formula & symmetry & system & theory & largest local magnetic moment (spin contribution) [μB] \\
\hline
BaMnOsO6 & P312 & -4.5% biaxial strain in the (0001) plane & SCAN & 2.700 \\
CrMnSb2O8 & Cmmm & - & HSE & 3.769 \\